## BiCrPaO6 (space group P-31c)
r2SCAN results
nearest-neighbour bond length d(Cr–O): 1.93 angstrom
nearest-neighbour bond length d(Pa–O): 2.17 angstrom
nearest-neighbour bond length d(Bi–O): 2.39 angstrom